Computed values

Within r²SCAN, Mg$_2$ZnSi$_2$(001) [P2/c] (16.7 Å film) is found to have a surface energy of 0.77 J/m2.
Within SevenNet-l3i5 (machine-learned potential), HfZr$_2$N$_3$(010) [Immm] (9.1 Å film) is found to have a surface energy of 1.22 J/m2.
Within r²SCAN, AlCu(11$\bar{2}$0) [P$\bar{6}$m2] (4.1 Å film) is found to have a surface energy of 1.39 J/m2.
The (100) facet of umangite (Cu$_3$Se$_2$) (12.5 Å film) was studied in rVV10 (remark: doubtful: it includes the strain energy of another functional's geometry), where its surface energy equals 1.09 J/m2.
Ta$_2$Nb$_3$N$_5$(010) [Amm2] (7.4 Å film) was studied in GGA-PBE, where its surface energy equals 3.04 J/m2.
Mo$_2$AsP(010) [Pmc2$_1$] (12.8 Å film) was studied in LDA (remark: doubtful: it includes the strain energy of another functional's geometry), where its surface energy equals 2.60 J/m2.
Within MACE-MPA-0 (machine-learned potential), Ru$_2$Ir(100) [Immm] (8.1 Å film) is found to have a surface energy of 2.94 J/m2.
Cu$_2$InGaO$_4$(10$\bar{1}$0) [P$\bar{3}$m1] (8.2 Å film) was studied in GGA-PBEsol, where its surface energy equals 0.66 J/m2.
Within EAM (force field), the (010) surface of ZrTaMo [Cmmm] (13.9 Å film) is found to have a surface energy of 1.78 J/m2.
Within AM05, Li$_2$RhPtGa$_4$(10$\bar{1}$0) [R$\bar{3}$m] (3.8 Å film) (remark: doubtful: it includes the strain energy of another functional's geometry) is found to have a surface energy of 1.19 J/m2.
TiSi(100) [Cmmm] (9.0 Å film) was studied in r²SCAN, where its surface energy equals 1.66 J/m2.
Within LDA, E-phase TiNiSi(010) (3.6 Å film) (remark: doubtful: it includes the strain energy of another functional's geometry) is found to have a surface energy of 2.75 J/m2.
The (110) surface of zinc-blende InP [F-43m] (16.9 Å film) was studied in Vashishta (force field), where its surface energy equals 0.60 J/m2. When the (110) surface of InP (F-43m) is measured, the surface energy is 0.86 J/m² (single crystal, (110) face, indentation bend fracture).
Within PET-OMAD-S (machine-learned potential), LuCuNI(11$\bar{2}$0) [P3m1] (3.7 Å film) is found to have a surface energy of 0.56 J/m2.
WMo$_4$(100) [C2/m] (6.5 Å film) was studied in BLYP (remark: doubtful: it includes the strain energy of another functional's geometry), where its surface energy equals 2.42 J/m2.
Within GGA-PBE, delta′-LiAl$_3$(111) [Pm$\bar{3}$m] (14.0 Å film) is found to have a surface energy of 0.79 J/m2.